Compound; Space group; Functional; Result
Fe₂Ti₃NbP₆O₂₄; P1, No. 1; r²SCAN+U; volume 12.6 Å3/atom
Zn₂Cu₅Si; I4/mmm, No. 139; r2SCAN meta-GGA; "Cu 3d partial density of states at the Fermi level per eV per Cu atom 0.085; Zn 3d partial density of states at the Fermi level per eV per Zn atom 0.006; Si 3p partial density of states at the Fermi level per eV per Si atom 0.49"